Crystal	Symmetry	Case	Method	Remark	Result
rhombohedral Cd2InTaO6	No. 146	-	r2SCAN-L	-	hole conductivity effective mass (directional harmonic mean) 3.255 m₀
tetragonal Ti2NiSi2	No. 127	-	DFT-r2SCAN	-	formation enthalpy -0.8 eV/atom
In5As3S3	Pmm2	+3.6% biaxial strain in the (010) plane, other dimensions held	DFT-HSE06	-	calculated minimum direct band gap 0.924 eV; E(ε) − E(0) 19.96 meV per atom; average in-plane stress (tensile positive) 2.970 GPa
FeCo2Al3	I4/mmm	-	DFT-PBEsol	-	isotropic shear modulus μ (Hill approximation) 130.2 GPa; VRH Young's modulus 319.4 GPa; stiffness matrix element C11 382.3 GPa; stiffness matrix element C12 74.57 GPa; stiffness matrix element C13 127.5 GPa; stiffness matrix element C33 328.1 GPa
orthorhombic Mg3RuPd2InPb2	No. 38	-	DFT-r2SCAN	-	formation enthalpy -0.3 eV/atom
tetragonal Pb3CdSe4	No. 123	-	GFN1-xTB (tight binding)	-	cell volume per atom 26 Å³/atom
C8H28F10N4O2Ti2	P21/c	-	MS0	not the ground state	largest atomic spin magnetic moment 0.000 μ_B
rhombohedral VTe2	No. 160	at 1.5 GPa	r2SCAN+D3(BJ)	-	DOS within ~0.2 eV of E_F 0.307 states/eV per atom; avg. Fermi velocity v_F 2.088 10⁵ m/s; spin polarization ratio near the Fermi energy 50.86 %; largest atomic spin magnetic moment 1.179 μ_B